First-principles data

With r2SCAN, we obtain for tetragonal Sr2Zn4SnSi3 [P-4m2, #115] an E_f of -0.33 eV atom⁻¹.